Computed values

Q: What does SG4 give for Ca2LaYGa4Si2Ge2 (C2/m, #12)?
A: The density of electronic states g(E) within roughly 0.4 eV on either side of the Fermi level is 0.359 states/eV per atom.

Task: estimate the PET-OMat-S (machine-learned potential) result for La2PAs (R-3m, #166).
Answer: V/N 29 Å^3/atom

Q: What does GGA-PBEsol give for Mg2CdO3 (P2/m, #10)?
A: The crystal density is 5.369 g cm⁻³, the average nearest-neighbor distance is 2.170 Å, the lattice constant a is 5.413 Å, the cell parameter along the b axis is 3.113 Å, the cell parameter along the c axis is 7.673 Å and the β (conventional cell) is 90.12 deg.

Q: What does HISS give for a (11-20)-oriented surface of InGa4NAs4 (R3m, #160) (thickness t = 5.9 Å) (remark: doubtful: it includes the strain energy of another functional's geometry)?
A: The surface energy σ is 0.8 J m-2.

Task: estimate the HLE17 result for a (010)-oriented surface of Na3HoCl6 (P2_1/c, #14) (thickness t = 7.2 Å).
Answer: magnetization M 0.4 Bohr magnetons per atom

Task: estimate the PBEsol+DMFT result for MgTaRh2 (I4/mmm, #139).
Answer: computed E_g 0.0 eV

Q: What does SevenNet-0 (machine-learned potential) give for In2BiSe2S2 (Imma)?
A: The compression modulus is 48 GPa.

Q: What does vdW-DF3-opt1 give for a (111)-oriented film of Rb2ZrBr6 (thickness t ≈ 12 Å (ordered-cell indices), K substitution at the outermost Rb sites)?
A: The computed E_g is 2.7 eV.

Task: estimate the vdW-DF-C09 result for silicon substituting for phosphorus (site 2 of 3) in Ga4NP3 (R3m, #160) (site fraction 1/12) (remark: doubtful: the moment doesn't fit the electron count, so bands are partly filled on this k-mesh).
Answer: total spin moment m_s of the cell 0.659 μB and largest single-site spin moment (m_max) 0.182 μB

Task: estimate the HSE result for gallium substituting for platinum (site 3 of 3) in CoPt3Ni4 (Cm, #8) (site fraction 1/12).
Answer: density of electronic states g(E) within roughly 0.4 eV on either side of the Fermi level 0.297 states/eV per atom, spin polarization near E_F -26.63 %, total spin moment m_s of the cell 26.53 μB and largest single-site spin moment (m_max) 2.312 μB

Task: estimate the r²SCAN+D3(BJ)-ATM result for a (001)-oriented surface of Ti6CO2 (Pnnm, #58) (thickness t = 8.9 Å).
Answer: density of electronic states g(E) within roughly 0.2 eV on either side of the Fermi level 0.793 states/eV per atom

Q: What does PBEsol0 give for MgHgSe2 (I-42d)?
A: The computed largest gap near E_F is 2.165 eV and the computed electronic gap between occupied and empty levels is 2.165 eV.